Calculated properties

| Crystal | Case | Method | Remark | Result |
|---|---|---|---|---|
| clean Cu(111) | reaction [C4H9S]* + AlH3(NMe3) → H* + [C4H9S]AlH2(NMe3) (AlH3(NMe3) = trihydrido(trimethylamine)aluminium) at a full inhibitor layer of butanethiol (bound by BuSH → C4H9S* + ½ H2; 6.1 per nm²), less one molecule per cell,, 1.48 nm² cell | optB88-vdW//r2SCAN+rVV10 | not checked against measurements; the top may be a constrained point on the way into the layer | apparent activation energy relative to the separated reactants -0.17 eV |
| pristine TiN(100) | reaction Mo(CO)6 → Mo(CO)5* + CO* at a full inhibitor layer of benzotriazole (bound by benzotriazole → C6H4N3* + ½ H2; 5.0 per nm²), less one molecule per cell,, 1.78 nm² cell | optB88-vdW//r2SCAN+rVV10 | not checked against measurements; a higher saddle may lie on the way | apparent activation energy relative to the separated reactants 3.11 eV; activation barrier relative to the adsorbed state 3.61 eV; TS energy on the inhibited surface relative to that on the uninhibited surface, each at its best site 3.93 eV |